{"formula": "quartz (O2Si)", "sg": "P3_221", "case": "substitutional niobium on the silicon site, overall spin moment 2 μB when the defect charge is -1, 1 μB when it is -2", "xc": "HSE06 hybrid DFT", "remark": "a lower electronic state was found; one vibration describes it poorly; such values missed their lab check", "Huang–Rhys factor for lattice relaxation after the charge-state change -2 → -1, evaluated in charge state -1": 72, "effective harmonic phonon energy of the q = -1 potential energy curve in the -1/-2 configuration coordinate diagram [meV]": 45, "effective harmonic phonon energy of the q = -2 potential energy curve in the -1/-2 configuration coordinate diagram [meV]": 42, "PL band width W(0 K) for hole capture by the -2 state [eV]": 0.55}